DFT results

Compound; Space group; Theory; Result
Hf₄CrN₃; P6₃/mmc; HSE12s; highest spin moment of any atom 3.617 μB
Si₆CSn₂Ge₃; C2; SevenNet-0 (machine-learned potential); cell volume per atom 20.9 Å^3/atom